We ran r²SCAN on TlSr4Al2O9 (I4/mmm, #139) and found that its wavelength of the reflectance dip is 540 nm and its reflectivity at the dip wavelength is 7 %.
When CsRb2CdF5 (Immm, #71) is calculated with r²SCAN, the avg. Bader charge (Cs) is 0.91 e, the avg. Bader charge (Rb) is 0.89 e, the avg. Bader charge (Cd) is 1.46 e and the avg. Bader charge (F) is -0.83 e.